Computed values

| Compound | Symmetry | System | Functional | Remark | Result | experimental value |
|---|---|---|---|---|---|---|
| MgCoGe | P4/nmm, #129 | +1.5% (001) biaxial strain | HISS | - | average volume per atom 15.3 Å³/atom | - |
| Sc3Pd2Ga | P4/mmm | - | GGA-PBEsol | - | lowest ω_opt(Γ) (< 0 if imaginary) 83.42 cm-1; phonon-limited basal-plane resistivity at 300 K 20.18 μΩ-cm; phonon-limited electrical resistivity ρ_c at 300 K 37.30 μΩ-cm; dimensionless electron–phonon coupling λ_el-ph 0.310; conduction-electron mean free path at 300 K 6.043 nm | - |
| ZrMn2As2 | I4/mmm, #139 | - | MACE-MPA-0 (machine-learned potential) | doubtful: it relaxed to a cell whose proportions differ from the given one's by over 8% | formation energy -0.42 eV atom⁻¹ | - |
| In5SnSb3Te | P1, #1 | - | GGA-PBEsol | - | average volume per atom 35.1 Å³/atom | - |
| Li2TeI6 | P-31m | - | r²SCAN+rVV10 | - | average volume per atom 35.0 Å³/atom | - |
| CaRhZn2 | R3m, #160 | - | r²SCAN | - | formation energy -0.39 eV atom⁻¹ | - |
| CuIr3 | Cmmm, #65 | - | HSE | - | average volume per atom 13.6 Å³/atom | - |
| InGaAl2O6 | R3m, #160 | - | r²SCAN | without LO-TO splitting | highest phonon wavenumber at q = 0 (without LO–TO splitting) 726 cm-1 | - |
| Tl2MnSnSe4 | I-42m, #121 | - | r²SCAN | - | magnetic moment per atom 0.00 μ_B/atom | - |
| Fr6Se2IBr | P-6m2, #187 | +1% (0001) biaxial strain | DD-r²SCANH | - | computed band gap E_g 3.20 eV | - |
| CaAuAs | P-6m2, #187 | uniaxially strained by +1.5% along [1-100] | HSE | - | average DOS within approximately ±0.2 eV of the Fermi level 0.189 states/eV per atom; average electron speed at the Fermi level 4.724 10⁵ m/s; strain energy 1.638 meV atom⁻¹; uniaxial stress (+ tensile, − compressive) 1.508 GPa | - |
| AgCuSn | I4/mmm, #139 | - | GGA-PBEsol | - | formation energy 0.01 eV atom⁻¹ | - |
| HfMoTi2Si4 | Pm | - | r²SCAN | - | average DOS within approximately ±0.2 eV of the Fermi level 0.489 states/eV per atom | - |
| Zr4Au3In | P4/mmm, #123 | - | HSE | - | lowest ω_opt(Γ) (< 0 if imaginary) 59.06 cm-1 | - |
| NbMo4 | R-3m | - | HISS | - | average volume per atom 15.7 Å³/atom | - |
| CaCu2As2 | P-3m1, #164 | - | r²SCAN | - | formation energy -0.51 eV atom⁻¹ | - |
| TiRuRhAl | Imm2, #44 | - | r²SCAN | doubtful: the gap is so narrow that the bands may be crossed or inverted | computed band gap E_g 0.07 eV | - |
| Ag2TlBiCl6 | R3 | +3% biaxial strain in the (0001) plane | HSE | - | computed band gap E_g 4.00 eV | - |
| Be3ZnSeTe3 | Pm, #6 | +2% (100) biaxial strain, out-of-plane dimension fixed | PET-OMAD-S (machine-learned potential) | - | lowest ω_opt(Γ) (< 0 if imaginary) 54.15 cm-1 | - |
| Zr3N2S | P63/mmc, #194 | - | GGA-PBEsol | - | electrical resistivity at 300 K 33.9 μΩ-cm | - |
| WNbCSn | P-6m2, #187 | - | GGA-PBEsol | without LO-TO splitting | highest phonon wavenumber at q = 0 (without LO–TO splitting) 662 cm-1 | - |
| InAl2As3 | Imm2, #44 | at p = 2 GPa | GGA-PBEsol | - | computed minimum direct band gap 1.213 eV | - |
| In4BAs3Sb2 | Cm | - | HSE | - | computed band gap E_g 0.27 eV | - |
| ordered Ba0.25Sr0.75S | P4/mmm, #123 | at p = 2 GPa | r²SCAN | - | average volume per atom 28.0 Å³/atom | - |
| LaSc2Zn | P4mm | - | r²SCAN | - | formation energy -0.12 eV atom⁻¹ | - |
| NaCuC2 | P4/mmm, #123 | uniaxially strained by +0.5% along [100] | r²SCAN+D4 | without LO-TO splitting | highest phonon wavenumber at q = 0 (without LO–TO splitting) 2004 cm-1 | - |
| Mg3HgTe4 | Pm | on the lattice of Cd3HgTe4 | HSE03 | - | computed band gap E_g 1.59 eV | - |
| CdSc2S4 | P-42m, #111 | - | HSE03 | - | computed minimum direct band gap 3.243 eV; hole effective mass (harmonic mean over directions) 1.615 m_0 | CdSc2S4 (spinel, Fd-3m): optical gap 2.3 eV (optical absorption) |
| LaSc3O6 | R-3 | - | r²SCAN | - | computed minimum direct band gap 4.581 eV | - |
| Ti4CuC2Sb | P-6m2, #187 | - | GGA-PBEsol | - | lowest ω_opt(Γ) (< 0 if imaginary) 59.59 cm-1 | - |
| BaPb3F8 | Pm-3m, #221 | - | SCAN | - | computed band gap E_g 4.91 eV | - |
| Ag2Cu3Al3 | R32, #155 | - | GGA-PBEsol | - | average volume per atom 14.2 Å³/atom | - |